Simulation summary

Ag2B2SeS3 in P1
functional: HSE06 hybrid DFT
remark: doubtful: it relaxed to a cell whose proportions differ from the given one's by over 8%
formation energy per atom: -0.29 eV/atom

HfTi2Au2NiAl3 in Amm2
functional: r2SCAN+rVV10
formation energy per atom: -0.58 eV/atom

IrNiSb in P4/nmm
functional: HSE06 hybrid DFT
formation energy per atom: -0.12 eV/atom

Sc2AgZn in Cmcm
functional: DFT-LDA
formation energy per atom: -0.35 eV/atom